Crystal & System & Method & Remark & Cl 2p binding energy minus that of chlorine substituting for oxygen in charge state +1 [eV] & Initial-state Cl 2p binding-energy shift with respect to the Cl_O defect with charge +1 [eV] & Cl 2p XPS shift due to final-state effects (referenced to chlorine substituting for oxygen in the +1 charge state) [eV] \\
\hline
sapphire (Al₂O₃) & defect pair of a hydrogen interstitial and chlorine on the oxygen site, charge 0, atom: Cl with 4 Al at 2.14 to 2.38 Å and 7 O at 2.64 to 2.76 Å, part of the defect & r2SCAN ΔSCF & such values missed their lab check, which had only other elements & -0.55 & -0.52 & -0.03 \\